Simulation summary

compound & space group & theory & effective mass of electrons [m_e] \\
\hline
CsNa3(NO3)4 & R32 & r2SCAN & 2.90 \\
NSbSe & P2$_{1}$/c, monoclinic & r²SCAN+rVV10 & 0.75 \\